Computed values

According to RPBE on r2SCAN geometries, zirconium impurity atoms dissolved in AlSc (space group Pm3̄m) (rich limits set by the pure elements or spontaneous vacancies, ignoring other compounds) (remark: the same calculation in r2SCAN missed its lab check; this route is in doubt) has an equilibrium activation energy of diffusion by Sc vacancies, from its most stable site (Sc-rich) of 2.88 eV and an equilibrium activation energy of diffusion by Sc vacancies, from its most stable site (Al-rich) of 1.48 eV.